Computed values

[HSE06-D3(BJ)//r²SCAN+rVV10] amorphous SiO2 with 4.1 OH/nm², Si(NCO)4 adsorbed, 1.45 nm² cell (remark: not checked against measurements; one patch of a glass that a learned potential made; the reference surface relaxed to a lower form; the slab has a lower form): energy of molecular adsorption, with negative values meaning bound = -1.20 eV